HSE06 predicts that P substituting for S (3-fold site) in V3Ag2SbS6 (space group P31m) (1 in 18) has an energy of substitution of 1.22 eV.